CaZnNCl (P63mc) | r2SCAN meta-GGA | cell volume per atom 16.6 Å3/atom
Zn₃Te₂I₂ (P4̄m2) | HSE06 hybrid DFT | calculated energy band gap 2.73 eV
ordered TiW₀.₅Mo₁.₅Re₂ (R3̄m) | r2SCAN meta-GGA | average 700–1350 nm optical absorption per particle volume for a small spherical nanoparticle in water 3.5 μm² per μm³ | average 400–700 nm optical absorption per particle volume for a small spherical nanoparticle in water 9.4 μm² per μm³
ReScB₄ (Cmmm) | r2SCAN meta-GGA | D_calc 7.88 g cm⁻³ | ΔE vs. competing phases 83 meV/atom | cohesive energy of the solid 6.63 eV/atom | DOS at E_F 0.30 per eV per atom